rock salt baria, (110) facet, 11.9 Å thick by PBE -> average nearest-neighbor distance 2.568 Å, film thickness (nucleus to nucleus) 9.912 Å, shortest interatomic contact 2.532 Å
Bi3SbTe6 [#8] by r2SCAN+D4 -> directionally averaged hole effective mass (harmonic mean) 0.157 mₑ
B20 cobalt monosilicide [#198], Sn_Si center, 1 of 16 replaced by PBE -> substitutional energy 2.40 eV
rubidium fluoride [#225], (001) facet, 5.5 Å thick by HSE06@PBE -> ionization potential (IP) 7.33 eV
MgMnSeTe [#6], Bi_Mn center, 1 of 8 replaced by PBEsol (remark: doubtful: the moment doesn't fit the electron count, so bands are partly filled on this k-mesh) -> net spin magnetisation per cell 5.171 Bohr magnetons, max. atomic spin moment m_s 4.176 Bohr magnetons
BeCdSeS [#25] by PBEsol -> lattice parameter a 3.751 Å, lattice constant b 3.833 Å, unit cell dimension c 5.692 Å
CaMgCo4O8 [#38] by LDA -> formation energy per atom -1.80 eV per atom
rock salt lead monoselenide [#225], (110) facet, 4.3 Å thick by PBEsol -> surface energy σ 0.27 J/m²
SnBiSbTe4, neutral Te vacancy (next to 3 Sb and 3 Sn) in a sheet, 28-atom cell, from the pure elements by SevenNet-0 (machine-learned potential) -> defect formation energy 1.16 eV
rutile germanium(IV) oxide [#136], (001) facet, 7.2 Å thick by r2SCAN -> CBM depth below vacuum 6.13 eV
hcp nickel, (0001) facet, 12.1 Å thick by vdW-DF-C09 -> DOS near E_F (about ±0.2 eV) 1.985 states/eV per atom, electron spin polarization in an energy window around E_F -82.80 %, max. atomic spin moment m_s 0.661 Bohr magnetons
ScAuGe [#186], (10-10) facet, 3.7 Å thick by r2SCAN (remark: doubtful: it includes the strain energy of another functional's geometry) -> surface energy σ 1.49 J/m²